Calculations on ortho-II YBCO6.5 with HSE06 yield a computed band gap of 0.00 eV.

With HSE06, we obtain for Au4Ba3P2 (space group C2/m) a computed band gap of 0.00 eV.

Calculations on SnZrBr6 (space group C2/m) with HSE06 yield a computed band gap of 2.55 eV.

Calculations on La2B5 (space group P2_1/c) with r²SCAN yield a computed band gap of 0.00 eV.

Calculations on In5Au3Sc2 (space group Cmc2_1) with r²SCAN yield a computed band gap of 0.00 eV.

Calculations on C10H8N2O4 (space group C2/c) with HSE06 yield a computed band gap of 3.66 eV.

With r²SCAN+U, we obtain for Mo6Zn7O24 (space group P-1) a computed band gap of 1.33 eV.

With HSE06, we obtain for VNbMnO6 (space group P2_1/m) a computed band gap of 2.45 eV.

With HSE06, we obtain for Zr2K5F13 (space group C2/m) a computed band gap of 8.64 eV.

Calculations on PaYRb2Te4 (space group P2/m) with HSE06 yield a computed band gap of 0.00 eV.

With r²SCAN+rVV10, we obtain for Nd(NO3)(SO4)·3H2O (space group P2_1/m) (remark: 4f levels left out) a computed band gap of 3.91 eV.

Calculations on LaAs2 (lanthanum diarsenide) (space group Cc) with HSE06 yield a computed band gap of 1.05 eV.

With r²SCAN, we obtain for GaIr2Ca8 (space group C2/m) a computed band gap of 0.00 eV.

With HSE06, we obtain for RhBiBr6 (space group C2) a computed band gap of 2.26 eV.

Calculations on Ir4Rh5Cr4 (space group I4/m) with r²SCAN yield a computed band gap of 0.00 eV.

With HSE06, we obtain for Cu2SmLiP2 (space group P-3m1) (remark: 4f levels left out) a computed band gap of 0.00 eV.

Calculations on AuYGeTe3 (space group Cmcm) with HSE06 yield a computed band gap of 0.00 eV.

With HSE06, we obtain for SnPdNi2 (space group Fm-3m) a computed band gap of 0.00 eV.

With HSE06, we obtain for Ga2MgTeS6 (space group C2/c) a computed band gap of 2.30 eV.

With r²SCAN+rVV10, we obtain for TlRbAsS3 (space group C2/m) a computed band gap of 1.68 eV.

With r²SCAN, we obtain for AgPt2Mg6 (space group P-3m1) a computed band gap of 0.00 eV.

Calculations on TbNaCs2F6 elpasolite with r²SCAN (remark: 4f levels left out) yield a computed band gap of 8.02 eV.

With HSE06, we obtain for SnN2H4F2 (space group C2/m) a computed band gap of 4.73 eV.

Calculations on ZnFr2F4 (space group I4/mmm) with HSE06 yield a computed band gap of 6.39 eV.

Calculations on CrAt2 (space group C2/m) with HSE06 yield a computed band gap of 1.93 eV.

With HSE06, we obtain for ordered GeTe0.75S0.25 (space group P2/c) a computed band gap of 0.67 eV.

With HSE06, we obtain for Sr6P2NSe (space group P2_1/c) a computed band gap of 0.00 eV.

Calculations on PaY3K4S8 (space group R-3m) with HSE06 yield a computed band gap of 0.00 eV.

With r²SCAN, we obtain for Dy4B6O15 (space group C2/c) (remark: 4f levels left out) a computed band gap of 6.05 eV.

Calculations on Cu2La2CaO6 (space group I4/mmm) with HSE06 yield a computed band gap of 2.92 eV.

With HSE06, we obtain for FeNiPt2 (space group P4/mmm) a computed band gap of 0.00 eV.

Calculations on Pd3K2S4 (space group Fddd) with HSE06 yield a computed band gap of 2.20 eV.